Task: estimate the harmonic transition-state theory on RPBE//rev-vdW-DF2 result for N$_2$H$_4$* + Cl* → NH$_2$NH* + HCl* on the N-terminated ε-TaN(10$\bar{1}$1) surface (remark: probably too high; only an estimate, as no saddle converged; a reactant or product has no intact minimum).
Answer: log10 of the forward rate constant in s⁻¹ (200 °C, per site at unit coverages) -1.7, log10 of the forward rate constant in s⁻¹ (300 °C, per site at unit coverages) 1.3 and log10 of the forward rate constant in s⁻¹ (400 °C, per site at unit coverages) 3.5

Task: estimate the harmonic transition-state theory on rev-vdW-DF2 result for the reaction Rh(CH2CHCCH2)(Cp)* → Rh(Cp)* + CH2CHCCH2* on Rh(211) (remark: this method missed its lab check on barriers).
Answer: log10 of the forward rate constant in s⁻¹ (200 °C) 12.1, log10 of the forward rate constant in s⁻¹ (300 °C) 12.2, log10 of the forward rate constant in s⁻¹ (400 °C) 12.3 and log10 of the backward rate constant in s⁻¹ (300 °C, per site at unit coverages) 10.9

Q: What does harmonic transition-state theory on rev-vdW-DF2 give for the conversion of adsorbed CH$_3$C(O)CC(CH$_2$)O and adsorbed oxygen into adsorbed CH$_3$C(O)CC(CH)O and adsorbed OH on Ir(211) (remark: this method missed its lab check on barriers)?
A: The log10 of the forward rate constant in s⁻¹ (200 °C, per site at unit coverages) is -2.2, the log10 of the forward rate constant in s⁻¹ (300 °C, per site at unit coverages) is 0.4, the log10 of the forward rate constant in s⁻¹ (400 °C, per site at unit coverages) is 2.2 and the log10 of the backward rate constant in s⁻¹ (300 °C, per site at unit coverages) is 0.3.

Q: What does harmonic transition-state theory on rev-vdW-DF2 give for the elementary step CHCHCH* → C$_2$H$_2$* + CH* on RhAl(110) with mixed Al/Rh termination (remark: this method missed its lab check on barriers; the saddle has no imaginary mode on a rigid slab; the barrier may be too low, as DFT didn't follow the whole path)?
A: The log10 of the forward rate constant in s⁻¹ (200 °C) is 1.1, the log10 of the forward rate constant in s⁻¹ (300 °C) is 3.2, the log10 of the forward rate constant in s⁻¹ (400 °C) is 4.7 and the log10 of the backward rate constant in s⁻¹ (300 °C, per site at unit coverages) is 3.6.

Task: estimate the harmonic transition-state theory on optB88-vdW//rev-vdW-DF2 result for HCN(ads) → CN(ads) + H(ads) on the Ru(10$\bar{1}$5) surface (remark: the same calculation in rev-vdW-DF2 missed its lab check on barriers).
Answer: log10 of the forward rate constant in s⁻¹ (200 °C) 10.6, log10 of the forward rate constant in s⁻¹ (300 °C) 11.1, log10 of the forward rate constant in s⁻¹ (400 °C) 11.5, log10 of the backward rate constant in s⁻¹ (300 °C, per site at unit coverages) 6.2 and log10 of the reaction probability per collision from the gas (300 °C) 0.0

Task: estimate the harmonic transition-state theory on rev-vdW-DF2 result for the surface reaction CH$_3$N(C)CH$_2$CH$_2$NCH$_2$_ads → CH$_3$N(C)CH$_2$CH$_2$NCH_ads + H_ads on NiAl(110), Al/Ni termination (remark: this method missed its lab check on barriers).
Answer: log10 of the forward rate constant in s⁻¹ (200 °C) 8.8, log10 of the forward rate constant in s⁻¹ (300 °C) 9.6, log10 of the forward rate constant in s⁻¹ (400 °C) 10.1 and log10 of the backward rate constant in s⁻¹ (300 °C, per site at unit coverages) 7.8

Q: What does harmonic transition-state theory on rev-vdW-DF2 give for Al(CH$_3$)$_2$* dissociation to Al(CH$_3$)* + CH$_3$* on Al$_3$Ta(110)-Al (remark: this method missed its lab check on barriers; no saddle was found on the path)?
A: The log10 of the forward rate constant in s⁻¹ (200 °C) is 11.1, the log10 of the forward rate constant in s⁻¹ (300 °C) is 11.7, the log10 of the forward rate constant in s⁻¹ (400 °C) is 12.2 and the log10 of the backward rate constant in s⁻¹ (300 °C, per site at unit coverages) is 13.1.

Q: What does harmonic transition-state theory on RPBE//rev-vdW-DF2 give for the elementary step C$_2$H$_5$* → CH$_3$* + CH$_2$* on HfN(100) with mixed Hf/N termination (remark: the program warned about an electronic state)?
A: The log10 of the forward rate constant in s⁻¹ (200 °C) is -7.2, the log10 of the forward rate constant in s⁻¹ (300 °C) is -3.6, the log10 of the forward rate constant in s⁻¹ (400 °C) is -1.1 and the log10 of the backward rate constant in s⁻¹ (300 °C, per site at unit coverages) is -2.4.

Q: What does harmonic transition-state theory on r²SCAN+rVV10//rev-vdW-DF2 give for the reaction Mo(CH2CHCH2)* + O* → Mo(CH2CCH2)* + OH* on Mo(321) (remark: the same calculation in rev-vdW-DF2 missed its lab check on barriers)?
A: The log10 of the forward rate constant in s⁻¹ (200 °C, per site at unit coverages) is -3.7, the log10 of the forward rate constant in s⁻¹ (300 °C, per site at unit coverages) is -0.8, the log10 of the forward rate constant in s⁻¹ (400 °C, per site at unit coverages) is 1.3 and the log10 of the backward rate constant in s⁻¹ (300 °C, per site at unit coverages) is 4.2.

Q: What does harmonic transition-state theory on RPBE//rev-vdW-DF2 give for the reaction Ti(NH3)(Cp)* → Ti(Cp)* + NH3* on N/Ti-terminated TiN(100) (remark: the saddle has no imaginary mode on a rigid slab)?
A: The log10 of the forward rate constant in s⁻¹ (200 °C) is 10.1, the log10 of the forward rate constant in s⁻¹ (300 °C) is 10.6, the log10 of the forward rate constant in s⁻¹ (400 °C) is 10.9 and the log10 of the backward rate constant in s⁻¹ (300 °C, per site at unit coverages) is 8.0.

Q: What does harmonic transition-state theory on r²SCAN+rVV10//rev-vdW-DF2 give for CH$_3$N(CH$_3$)CH$_2$CN(CH$_3$)CH$_3$(ads) → CH$_3$N(CH$_2$)CH$_2$CN(CH$_3$)CH$_3$(ads) + H(ads) on the Co(0001) surface (remark: the same calculation in rev-vdW-DF2 missed its lab check on barriers)?
A: The log10 of the forward rate constant in s⁻¹ (200 °C) is 5.0, the log10 of the forward rate constant in s⁻¹ (300 °C) is 6.3, the log10 of the forward rate constant in s⁻¹ (400 °C) is 7.3 and the log10 of the backward rate constant in s⁻¹ (300 °C, per site at unit coverages) is 3.9.

Task: estimate the harmonic transition-state theory on RPBE//rev-vdW-DF2 result for SiBrI$_3$(ads) → SiBrI$_2$(ads) + I(ads) on Si-terminated TaSi$_2$(10$\bar{1}$2) (remark: the reactant is unbound in this method, so this means little).
Answer: log10 of the forward rate constant in s⁻¹ (200 °C) 11.2, log10 of the forward rate constant in s⁻¹ (300 °C) 11.4 and log10 of the forward rate constant in s⁻¹ (400 °C) 11.6

Task: estimate the harmonic transition-state theory on optB88-vdW//rev-vdW-DF2 result for CHNH$_2$* → CNH$_2$* + H* on the Si/Ti-terminated C54-TiSi$_2$(131) surface (lattice parameters a < b < c) (remark: the same calculation in rev-vdW-DF2 missed its lab check on barriers).
Answer: log10 of the forward rate constant in s⁻¹ (200 °C) 5.9, log10 of the forward rate constant in s⁻¹ (300 °C) 7.2, log10 of the forward rate constant in s⁻¹ (400 °C) 8.0 and log10 of the backward rate constant in s⁻¹ (300 °C, per site at unit coverages) 8.0

Task: estimate the harmonic transition-state theory on rev-vdW-DF2 result for CH$_2$CH_ad → C$_2$H$_2$_ad + H_ad on Al-terminated γ-TiAl (110) (remark: this method missed its lab check on barriers).
Answer: log10 of the forward rate constant in s⁻¹ (200 °C) 10.4, log10 of the forward rate constant in s⁻¹ (300 °C) 10.9, log10 of the forward rate constant in s⁻¹ (400 °C) 11.2 and log10 of the backward rate constant in s⁻¹ (300 °C, per site at unit coverages) 4.7

Q: What does harmonic transition-state theory on RPBE//rev-vdW-DF2 give for the reaction cyclo[CH2CH2CH2CH2CH2]* → cyclo[CH2CH2CH2CH2CH]* + H* on Si-terminated TiSi(210) (axes b < c < a) (remark: the reactant is unbound in this method, so this means little)?
A: The log10 of the forward rate constant in s⁻¹ (200 °C) is -0.9, the log10 of the forward rate constant in s⁻¹ (300 °C) is 1.2 and the log10 of the forward rate constant in s⁻¹ (400 °C) is 2.8.

Task: estimate the harmonic transition-state theory on RPBE//rev-vdW-DF2 result for the reaction HCHO* → CH2* + O* on Si-terminated ZrSi2(021) (axes c < a < b).
Answer: log10 of the forward rate constant in s⁻¹ (200 °C) 4.4, log10 of the forward rate constant in s⁻¹ (300 °C) 5.9, log10 of the forward rate constant in s⁻¹ (400 °C) 7.0, log10 of the backward rate constant in s⁻¹ (300 °C, per site at unit coverages) -6.0 and log10 of the reaction probability per collision from the gas (300 °C) -1.0

Task: estimate the harmonic transition-state theory on r²SCAN+rVV10//rev-vdW-DF2 result for the reaction Mo((CH3)3CN)2(N(CH3)2)2(NH3)* → Mo((CH3)3CN)2(N(CH3)2)(NH3)* + N(CH3)2* on Mo/N-terminated β-Mo2N(001) (remark: the same calculation in rev-vdW-DF2 missed its lab check on barriers; the program warned about an electronic state).
Answer: log10 of the forward rate constant in s⁻¹ (200 °C) 4.9, log10 of the forward rate constant in s⁻¹ (300 °C) 6.4, log10 of the forward rate constant in s⁻¹ (400 °C) 7.5 and log10 of the backward rate constant in s⁻¹ (300 °C, per site at unit coverages) 1.4

Task: estimate the harmonic transition-state theory on optB88-vdW//rev-vdW-DF2 result for the reaction NiF* → Ni* + F* on Ni-terminated δ-Ni2Si(100) (axes b < a < c) (remark: the same calculation in rev-vdW-DF2 missed its lab check on barriers; the saddle is mainly another motion than the bond's breaking).
Answer: log10 of the forward rate constant in s⁻¹ (200 °C) 11.4, log10 of the forward rate constant in s⁻¹ (300 °C) 11.7, log10 of the forward rate constant in s⁻¹ (400 °C) 11.8 and log10 of the backward rate constant in s⁻¹ (300 °C, per site at unit coverages) 5.8

Q: What does harmonic transition-state theory on optB88-vdW//rev-vdW-DF2 give for the reaction W(CH3C(CH2)(CH3)N)* → W* + CH3C(CH2)(CH3)N* on Si-terminated tetragonal WSi2(112) (remark: the same calculation in rev-vdW-DF2 missed its lab check on barriers; the saddle has no imaginary mode on a rigid slab; the barrier may be too low, as DFT didn't follow the whole path; a much lower path may exist; an earlier saddle may be higher)?
A: The log10 of the forward rate constant in s⁻¹ (200 °C) is -4.4, the log10 of the forward rate constant in s⁻¹ (300 °C) is -1.5, the log10 of the forward rate constant in s⁻¹ (400 °C) is 0.5 and the log10 of the backward rate constant in s⁻¹ (300 °C, per site at unit coverages) is 3.6.

Task: estimate the harmonic transition-state theory on RPBE//rev-vdW-DF2 result for the transfer of SiI$_2$ from adsorbed cyclo[CH(SiI$_2$)CHCHCHCH] to the Si-terminated (112) face of tetragonal MoSi$_2$ to leave adsorbed Cp (remark: the surface itself rearranges).
Answer: log10 of the forward rate constant in s⁻¹ (200 °C) 3.8, log10 of the forward rate constant in s⁻¹ (300 °C) 5.6 and log10 of the forward rate constant in s⁻¹ (400 °C) 6.9

Task: estimate the harmonic transition-state theory on r²SCAN+rVV10//rev-vdW-DF2 result for the surface reaction NH$_3$* + F* → NH$_2$* + HF* on the Al-terminated RuAl(100) surface (remark: the same calculation in rev-vdW-DF2 missed its lab check on barriers; a lower minimum lies just before the saddle).
Answer: log10 of the forward rate constant in s⁻¹ (200 °C, per site at unit coverages) -6.7, log10 of the forward rate constant in s⁻¹ (300 °C, per site at unit coverages) -3.4 and log10 of the forward rate constant in s⁻¹ (400 °C, per site at unit coverages) -1.1

Q: What does harmonic transition-state theory on r²SCAN+rVV10//rev-vdW-DF2 give for CH$_3$OH(ads) → CH$_3$O(ads) + H(ads) on Si-terminated NbSi$_2$(10$\bar{1}$2) (remark: the same calculation in rev-vdW-DF2 missed its lab check on barriers)?
A: The log10 of the forward rate constant in s⁻¹ (200 °C) is 9.9, the log10 of the forward rate constant in s⁻¹ (300 °C) is 10.4, the log10 of the forward rate constant in s⁻¹ (400 °C) is 10.7, the log10 of the backward rate constant in s⁻¹ (300 °C, per site at unit coverages) is -2.4 and the log10 of the reaction probability per collision from the gas (300 °C) is -0.5.

Task: estimate the harmonic transition-state theory on optB88-vdW//rev-vdW-DF2 result for the conversion of adsorbed CHCHCHO and adsorbed oxygen into adsorbed CCHCHO and adsorbed OH on Cu(111) (remark: the same calculation in rev-vdW-DF2 missed its lab check on barriers).
Answer: log10 of the forward rate constant in s⁻¹ (200 °C, per site at unit coverages) 4.0, log10 of the forward rate constant in s⁻¹ (300 °C, per site at unit coverages) 5.6, log10 of the forward rate constant in s⁻¹ (400 °C, per site at unit coverages) 6.8 and log10 of the backward rate constant in s⁻¹ (300 °C, per site at unit coverages) 3.7

Task: estimate the harmonic transition-state theory on RPBE//rev-vdW-DF2 result for the reaction Al(CH3CH(CH2)CH3)2(N(CH3)2)* → Al(CH3CH(CH2)CH3)2* + N(CH3)2* on Al/Sc-terminated Al3Sc(111).
Answer: log10 of the forward rate constant in s⁻¹ (200 °C) 6.3, log10 of the forward rate constant in s⁻¹ (300 °C) 7.5, log10 of the forward rate constant in s⁻¹ (400 °C) 8.3, log10 of the backward rate constant in s⁻¹ (300 °C, per site at unit coverages) 5.3 and log10 of the reaction probability per collision from the gas (300 °C) -12.3